Computed values

crystal	symmetry	functional	formation energy per atom [eV per atom]	observed
NaTi2Ge2NOF18	P1	r²SCAN	-2.83	-
B6 Ce1 Fe1 Mn1	Pbam	r²SCAN	-0.44	-
C1 Ga1 Nb3	Cmcm	r²SCAN	-0.58	-
h-Fe₃O₄	Cmcm	r2SCAN+U	-1.56	Fe3O4 (cubic, Fd-3m): formation enthalpy = -1120.5 kJ/mol (298 K)